First-principles data

formula & space group & system & theory & result & experiment \\
\hline
RbCu4S3 & P4/mmm & P substituting for S (8-fold site), 1 in 12 & PBE & near-Fermi-level density of states (DOS, window half-width ≈ 0.4 eV) 0.405 states/eV per atom & - \\
Ga3In3P2Sb4 & P2 & neutral In-on-P antisite (In(P)) (site 2 of 2), 24-atom host supercell & PBE+D3(BJ) & computed E_gap (HOMO-LUMO) 0.000 eV & - \\
HfSiO4 & Pmn21 & - & PBEsol & unit cell dimension a 2.980 Å; cell parameter along the b axis 9.139 Å; c 4.457 Å; density 7.402 g/cm3; mean distance to the closest neighbouring atom 1.860 Å; minimum interatomic distance 1.753 Å & HfSiO4 (phase not stated): density 6.97 g/cm³ \\
Al2AsP & Cm & - & GFN1-xTB (tight binding) & Hill shear modulus 33.15 GPa; Young's modulus (Voigt–Reuss–Hill average) 85.63 GPa; highest Γ-point phonon frequency of the simulation cell 390.7 1/cm; ΔH_mix relative to AlAs (P63mc) and AlP (P63mc) -27.26 meV atom⁻¹; Hill-averaged Poisson ratio 0.291; Vickers hardness (empirical model) 5.006 GPa & - \\
AlBNAs & Cm & with -1.5% equibiaxial strain parallel to (10-10) in the ordered crystal's frame & PBEsol & unit cell dimension a 5.667 Å; cell parameter along the b axis 3.200 Å; c 5.675 Å & - \\
Mg2GeSiN4 & P21 & Bi substituting for Mg (site 1 of 2), 1 in 8 & r2SCAN & total spin moment ms of the cell 1 Bohr magnetons & - \\
Ga3InSc2N6 & Pm & Al-on-Ga substitution (Al(Ga)) (site 3 of 3), 1 out of 6 & PBEsol & computed largest energy gap near the Fermi level 0.727 eV; computed E_gap (HOMO-LUMO) 0.727 eV & - \\
β-GaS & P63/mmc & sheet, 3 layers & PBE+D3(BJ) & mh* (harmonic average over directions) 5.169 m₀ & - \\
NbTa2HfO8 & Imm2 & - & r2SCAN & near-Fermi-level density of states (DOS, window half-width ≈ 0.4 eV) 0.298 states/eV per atom & - \\
Au & Fm-3m & (001) slab, 22.4 Å slab & EAM (force field) & E_surf 0.92 J/m² & Au (fcc, Fm-3m): mean surface energy 1.4 J/m² (solid surface tension) \\
InAs & - & (110) film, about 11 Å thick & PBEsol & electron affinity 4.22 eV & - \\
In2MoWAs2 & C2/m & (100) slab, 9.3 Å slab & r2SCAN & WF 4.24 eV & - \\